DFT results

| Crystal | Symmetry | Functional | CBM effective mass [mₑ] |
|---|---|---|---|
| orthorhombic NbK₅O₄Cl₂ | Amm2 | DFT (r2SCAN) | 0.60 |
| zircon-type tantalum orthoborate | - | DFT (r2SCAN) | 4.70 |
| monoclinic YLiGe₂O₆ | C2/c | DFT (r2SCAN) | 0.48 |
| tetragonal Mg₂PuH₇ | P4₁2₁2 | DFT (r2SCAN) | 9.10 |